With r2SCAN+D3(BJ), we obtain for AlGa3Se2S2 (Pm) a hole mass (harmonic mean over directions) of 0.416 m_e, a highest zone-centre vibration of the computed cell of 429.1 cm⁻¹ and an energy of mixing from Ga2SeS and Al2SeS in the P2/m structure of -12.32 meV/atom.

Calculations on ScSb2Se3SBr (Cm) with DFT (PBEsol) yield a hole mass (harmonic mean over directions) of 0.508 m_e, a shear modulus (Hill average) of 17.98 GPa, a Young's modulus (Hill average) of 44.68 GPa, a highest zone-centre vibration of the computed cell of 277.8 cm⁻¹, an energy of mixing from ScSb2S4Br and ScSb2Se4Br in the C2/m structure of -5.716 meV/atom and a Poisson's ratio (Hill average) of 0.243.

With r2SCAN+rVV10, we obtain for CdBi2PbO6 (R3) a hole mass (harmonic mean over directions) of 2.745 m_e.

Calculations on LaAcCs$_{2}$SeS$_{3}$ (Pm, no. 6) with TM yield a hole mass (harmonic mean over directions) of 0.826 m_e and an energy of mixing from Cs2AcLaS4 and Cs2AcLaSe4 in the P2/m structure of 1.347 meV/atom.

With DFT-LDA, we obtain for Al$_{2}$GaB$_{2}$N$_{5}$ (Imm2, no. 44) (remark: doubtful) a hole mass (harmonic mean over directions) of 0.692 m_e.

Calculations on TiW2O8 (C2/m) with DFT-LDA yield a hole mass (harmonic mean over directions) of 1.611 m_e.

With r2SCAN meta-GGA, we obtain for Mg$_{2}$SiTe$_{4}$ (I$\bar{4}$2m, no. 121) (remark: doubtful) a hole mass (harmonic mean over directions) of 0.973 m_e.

Calculations on KBa2ReO6 (Fm-3m) with SCAN (remark: doubtful) yield a hole mass (harmonic mean over directions) of 2.562 m_e.

With rVV10, we obtain for Si$_{5}$GeP$_{6}$ (Cm, no. 8) (remark: doubtful: the gap is so narrow that the bands may be inverted) a hole mass (harmonic mean over directions) of 0.334 m_e.

Calculations on NaTlSe2 (R-3m) with r2SCAN meta-GGA yield a hole mass (harmonic mean over directions) of 1.175 m_e.

With DFT-LDA, we obtain for OsSrCs$_{2}$O$_{6}$ (Fm$\bar{3}$m, no. 225) (remark: doubtful) a hole mass (harmonic mean over directions) of 3.714 m_e.

Calculations on YLiSTe (P3m1, no. 156) with LDA+SOC yield a hole mass (harmonic mean over directions) of 0.315 m_e.

Calculations on ordered SnS$_{0.5}$Se$_{1.5}$ (C2, no. 5) with r2SCAN meta-GGA yield a hole mass (harmonic mean over directions) of 0.552 m_e.

With AM05, we obtain for AlAuS$_{2}$ (R$\bar{3}$m, no. 166) a hole mass (harmonic mean over directions) of 0.613 m_e.

Calculations on BaSc2HfO6 (R3) with OFR2 (remark: doubtful) yield a hole mass (harmonic mean over directions) of 3.082 m_e.

Calculations on FeBiB$_{2}$O$_{6}$ (R$\bar{3}$, no. 148) with r2SCAN-L (remark: not the ground state) yield a hole mass (harmonic mean over directions) of 1.231 m_e and a largest spin moment on one atom of 4.050 μB.

With DFT (PBEsol), we obtain for B$_{6}$N$_{2}$P$_{2}$SbAs (P1, no. 1) a hole mass (harmonic mean over directions) of 0.443 m_e, a shear modulus (Hill average) of 102.1 GPa, a Young's modulus (Hill average) of 248.0 GPa, a Poisson's ratio (Hill average) of 0.215 and a longitudinal speed of sound in a polycrystal of 8.242 km/s.

With optPBE-vdW, we obtain for Al$_{2}$CuAgS$_{2}$Te$_{2}$ (C2, no. 5) a hole mass (harmonic mean over directions) of 0.769 m_e.

With r2SCAN+rVV10, we obtain for Sn$_{4}$F$_{4}$I$_{3}$Br (Cm, no. 8) a hole mass (harmonic mean over directions) of 0.998 m_e.

Calculations on GeInF$_{5}$ (C2/c, no. 15) with DFT (PBEsol) (remark: doubtful: it relaxed to a cell whose proportions differ from the given one's by over 8%) yield a hole mass (harmonic mean over directions) of 2.391 m_e, a shear modulus (Hill average) of 13.43 GPa, a Young's modulus (Hill average) of 34.03 GPa, a Poisson's ratio (Hill average) of 0.267 and a longitudinal speed of sound in a polycrystal of 3.200 km/s.

With DFT-LDA, we obtain for Zn$_{2}$Ge$_{2}$P$_{3}$Bi (C2, no. 5) a hole mass (harmonic mean over directions) of 0.267 m_e.

Calculations on In$_{2}$Ge$_{2}$S$_{7}$ (C2/m, no. 12) with r2SCAN meta-GGA (remark: doubtful: it relaxed to a cell whose proportions differ from the given one's by over 8%) yield a hole mass (harmonic mean over directions) of 0.213 m_e.

Calculations on BiTl$_{2}$OF$_{5}$ (I4mm, no. 107) with DFT-LDA yield a hole mass (harmonic mean over directions) of 0.988 m_e.

Calculations on LuNaPoTe (R$\bar{3}$m, no. 166) (2/2 SL) with DFT (PBEsol) yield a hole mass (harmonic mean over directions) of 0.227 m_e, a shear modulus (Hill average) of 19.31 GPa, a Young's modulus (Hill average) of 48.05 GPa, an elastic constant C11 of 66.78 GPa, an elastic constant C12 of 17.74 GPa and an elastic constant C13 of 18.53 GPa.